Formula, Symmetry, Functional, Result, measured
EuHfF7, P21, HSE06 hybrid DFT, calculated least direct gap 5.12 eV, -
MgSiO3, P-1, HSE06 hybrid DFT, calculated least direct gap 6.73 eV, "MgSiO3 (enstatite, Pbca): band gap 8.8 eV (300 K, normal-incidence specular reflectance)"
PbF2, I4/mmm, r2SCAN meta-GGA, calculated least direct gap 3.66 eV, "PbF2 (CaF2 type, Fm-3m): band gap 5.0 eV (approximate)"
chalcopyrite LiAlTe2, -, HSE06 hybrid DFT, calculated least direct gap 3.12 eV; density 4.00 g/cm³; energy above competing phases -56 meV/atom, -
Cs3NaAu2Bi2, C2/m, HSEsol, calculated least direct gap 1.37 eV; calculated band gap with spin-orbit coupling 1.25 eV; density 6.52 g/cm³; energy above competing phases 6 meV/atom, -
Cs4(CN)Br3, Aem2, HSE06 hybrid DFT, calculated least direct gap 5.78 eV, -
Mn2Ga2Al2Te7Se, Pm, HSE06 hybrid DFT, calculated least direct gap 1.22 eV, -
BaTe3, P-421m, HSE06 hybrid DFT, calculated least direct gap 1.59 eV, -
Na2LiNb2O6, C2/m, r2SCAN meta-GGA, calculated least direct gap 0.89 eV, -
Cd3Pt(OH)6F2, C2/m, HSE06 hybrid DFT, calculated least direct gap 3.34 eV; calculated band gap with spin-orbit coupling 3.09 eV, -
Y2O2(O2), C2/m, r²SCANh, calculated least direct gap 5.60 eV; calculated band gap with spin-orbit coupling 5.40 eV; density 5.23 g/cm³; energy above competing phases 7 meV/atom, -
Mg2Ga2PN5, Pc, r²SCAN+rVV10, calculated least direct gap 3.06 eV, -
Sr2Y2Se5, Pnnm, r2SCAN meta-GGA, calculated least direct gap 2.05 eV, -
Ba3Ta4TcO15, P4/mbm, HSE06 hybrid DFT, calculated least direct gap 2.74 eV, -
SrLa2Al2VO9, I4/mmm, HSE06 hybrid DFT, calculated least direct gap 0.99 eV; density 6.21 g/cm³; energy above competing phases 48 meV/atom, -
SrSnNbN3, Pnma, r2SCAN meta-GGA, calculated least direct gap 1.93 eV, -
SrZr2NbN5, Pnma, r2SCAN meta-GGA, calculated least direct gap 1.14 eV, -
KSr3RuO6, R-3c, HSE06 hybrid DFT, calculated least direct gap 2.85 eV, -
CaAlIO6, P312, HSE06 hybrid DFT, calculated least direct gap 5.20 eV, -
Zn3TeO6, R3, r²SCANh, calculated least direct gap 3.12 eV; density 6.55 g/cm³; energy above competing phases 30 meV/atom, -
LiVWO6, P-1, HSE06 hybrid DFT, calculated least direct gap 4.46 eV, -
Ni2Se3, Pmmn, r²SCAN+rVV10, calculated least direct gap 0.49 eV, -
WO3, P31c, HSE06 hybrid DFT, calculated least direct gap 3.71 eV; calculated band gap with spin-orbit coupling 3.49 eV, "WO3 (P21/c): smallest direct gap 3.5 eV (direct optical gap, photoelectrochemical), band gap 2.7 eV (indirect)"
SbS2, C2/m, HSE06 hybrid DFT, calculated least direct gap 2.09 eV, -
InAlSe2S, P61, r2SCAN meta-GGA, calculated least direct gap 2.31 eV, -
InVO4-V, -, DFT (PBEsol), calculated least direct gap 1.66 eV, -
Ra2CaMoO6, Fm-3m, HSE06 hybrid DFT, calculated least direct gap 3.49 eV, -
Mn3WN4, Pmn21, HSE06 hybrid DFT, calculated least direct gap 2.84 eV, -
Be2AlP5, I-4, LAK, calculated least direct gap 1.59 eV, -
Y2Cr2S5, Pbca, r²SCAN+rVV10, calculated least direct gap 0.46 eV, -
Ba2NiAlN3, Pca21, r2SCAN meta-GGA, calculated least direct gap 0.99 eV, -
Sn2MoO7, P21, r²SCAN+rVV10, calculated least direct gap 1.65 eV, -